Calculated properties

We ran hybrid DFT (HSE06) on Br2Cl4Rb2Ru (space group I4/mmm, #139) and found that its max. atomic spin moment m_s is 1.564 Bohr magnetons.

When Cd2SnGeAs4 (space group I-42m) is calculated with DFT-PBEsol (remark: without LO-TO splitting), the highest phonon wavenumber at q = 0 (without LO–TO splitting) is 257 1/cm.

When an IrNb(0 0 1) slab (space group P21/m, #11) (slab thickness = 19.5 Å) is calculated with DFT-PBEsol, the mean NN distance is 2.662 Å, the vertical distance between the film's topmost and bottommost nuclei is 17.40 Å and the shortest interatomic distance is 2.642 Å.

We ran r2SCAN+D3(BJ) on a neutral Ag antisite on the Y site (next to 5 Ag and 3 Ga) in Ag3GaY4 (space group R-3m, #166) (32-atom supercell) and found that its N(E) within ~0.4 eV of E_F is 0.676 states/eV per atom.

We ran DFT (r2SCAN) on a neutral Pt antisite on the P site in P2PtSc6Se3 (space group P-1, #2) (36-atom supercell, referenced to the pure elements) and found that its formation energy E_f is 1.46 eV.

We ran r2SCAN+rVV10 on a HfNiP(0 1 0) slab (space group Pnma, #62) (slab thickness = 7.3 Å) and found that its surface energy per unit area is 2.49 J/m^2.

We ran DFT (r2SCAN) on C5Ge3Si6Sn2 (space group Pm, #6) and found that its lattice parameter along the a axis is 6.181 Å, its cell parameter along the b axis is 3.405 Å and its lattice parameter c is 11.79 Å.

Measurements on undoped FHOZn (Pna21) find an optical gap of 3.25 eV (298 K, indirect transition assumed, UV-Vis Tauc plot). When Al replacing Zn in FHOZn (space group Pnma, #62) (substituted fraction x = 1/8) is calculated with hybrid DFT (HSE06), the theoretical largest eigenvalue gap in the neighborhood of the Fermi level is 4.338 eV and the theoretical E_gap (HOMO-LUMO) is 0.000 eV.

When a BGa3N3P(11-20) slab (space group P3m1, #156) (slab thickness = 6.4 Å) is calculated with hybrid DFT (HSE06), the theoretical bandgap energy is 2.12 eV.

When Y substituting for Pb in rock-salt PbSe (space group Fm-3m) (1 in 16) is calculated with MS1 (remark: doubtful: it includes the strain energy of another functional's geometry), the ΔE_sub is -2.98 eV.

When MnRh2Sc (space group P4/mmm, #123) is calculated with DFT (r2SCAN), the N(E) within ~0.4 eV of E_F is 0.454 states/eV per atom, the spin polarisation in the vicinity of the Fermi level is 29.22 % and the max. atomic spin moment m_s is 4.035 Bohr magnetons.

When Cd6SSe4Te (space group C222, #21) is calculated with DFT (LDA) (remark: doubtful: the gap is so narrow that the bands may be inverted), the direction-averaged hole mass m_h (harmonic mean) is 0.113 mₑ.

When the neutral Al vacancy in AlGaS2Se (space group Cm, #8) (30-atom supercell) is calculated with TM (remark: doubtful), the total spin magnetic moment of the cell is 1 Bohr magnetons.

When a neutral Ni vacancy in BaIrNiAs2 (space group I-4m2) (25-atom cell, from the pure elements) is calculated with r2SCAN+rVV10, the formation energy E_f is 0.54 eV.

When a neutral O interstitial in FeIrGa (space group P-62m) (27-atom cell, from the pure elements) is calculated with DFT (r2SCAN), the formation energy E_f is -0.22 eV.

We ran hybrid DFT (HSE06) on a Ca3N2(11-20) slab (space group P-3m1, #164) (slab thickness = 9.6 Å) and found that its mean NN distance is 2.315 Å, its vertical distance between the film's topmost and bottommost nuclei is 8.113 Å and its shortest interatomic distance is 2.255 Å.

We ran DFT (LDA) on Mg replacing Li in Cl2Li (space group P-1, #2) (substituted fraction x = 1/8) (remark: doubtful: it includes the strain energy of another functional's geometry) and found that its ΔE_sub is -0.40 eV.

We ran DFT-PBEsol on a neutral Mg vacancy in KNaMg2Bi2 (space group P4mm) (24-atom cell, from the pure elements) and found that its formation energy E_f is 1.98 eV.

We ran DFT (r2SCAN) on Au9HfMnTa (space group I4/mmm, #139) (remark: doubtful) and found that its N(E) within ~0.4 eV of E_F is 0.710 states/eV per atom.

We ran DFT (r2SCAN) on an Ag2Al2La(1 0 0) slab (space group I4/mmm, #139) (slab thickness = 4.5 Å) and found that its mean NN distance is 2.727 Å, its vertical distance between the film's topmost and bottommost nuclei is 2.570 Å and its shortest interatomic distance is 2.629 Å.

When ordered Ta0.25Nb0.75Mo (space group P2/m, #10) is calculated with DFT (LDA), the formation energy from the elements is -0.10 eV per atom.

When the (10-10) surface of FeCoSi (space group P-62m) (20.3 Å film) is calculated with DFT (r2SCAN), the work function Φ is 4.49 eV.

We ran hybrid DFT (HSE06) on a BaPdSn(0 0 1) slab (space group P213, #198) (slab thickness = 10.6 Å) (remark: doubtful: it includes the strain energy of another functional's geometry) and found that its surface energy per unit area is 0.74 J/m^2.

We ran hybrid DFT (HSE06) on an AgTe6Ti3(11-20) slab (space group R-3, #148) (slab thickness = 13.1 Å) and found that its work function Φ is 5.06 eV.